Q: What does scalar-relativistic ωB97M-V give for a pair of neutral P and Tc atoms in vacuum (lowest electronic state found, spin-unrestricted) (remark: unlike r2SCAN's)?
A: The net number of unpaired spins (0.35 Å apart) is 2, the net number of unpaired spins (1.3 Å apart) is 0.00 and the net number of unpaired spins (2 Å apart) is 2.

Task: estimate the scalar-relativistic PBE0 result for a pair of neutral Sc and Tl atoms in vacuum (lowest electronic state found, spin-unrestricted) (remark: unlike r2SCAN's).
Answer: net number of unpaired spins (1.2 Å apart) 2

Q: What does scalar-relativistic r²SCAN give for a pair of neutral Nb and Ru atoms in vacuum (lowest electronic state found, spin-unrestricted) (remark: spin-contaminated, so the true ground state's may differ)?
A: The net number of unpaired spins (0.4 Å apart) is 1, the net number of unpaired spins (1.6 Å apart) is 1 and the net number of unpaired spins (2 Å apart) is 1.

Task: estimate the scalar-relativistic ωB97M-V result for a pair of neutral Mg and Ba atoms in vacuum (lowest electronic state found, spin-unrestricted) (remark: unlike r2SCAN's).
Answer: net number of unpaired spins (0.8 Å apart) 2, net number of unpaired spins (0.9 Å apart) 2, net number of unpaired spins (1 Å apart) 2, net number of unpaired spins (3 Å apart) 0.00 and net number of unpaired spins (3.25 Å apart) 0.00